TaPd6Al [P4/mmm, No. 123]
functional: PBEsol
energy of formation: -0.63 eV/atom

Cs2NaLuI6 [Fm-3m, No. 225]
functional: LAK
remark: doubtful: it includes the strain energy of another functional's geometry
energy of formation: -1.79 eV/atom

Ag2ScInS4 [I-4, No. 82]
functional: WC
energy of formation: -0.84 eV/atom

LaIrGe [I41md, No. 109]
functional: PBEsol
energy of formation: -0.81 eV/atom

In2Ga4P3Bi3 [P3m1]
functional: PBEsol
energy of formation: -0.02 eV/atom

Ag2ZrP2 [P-3m1, No. 164]
functional: PET-OMat-S (machine-learned potential)
energy of formation: -0.44 eV/atom

HgSbOSe [C2, No. 5]
functional: LDA
energy of formation: -0.72 eV/atom

α-Si3N4 [P31c]
functional: GAM
remark: doubtful: it includes the strain energy of another functional's geometry
energy of formation: -0.86 eV/atom
measured: formation enthalpy -828.9 kJ/mol (α)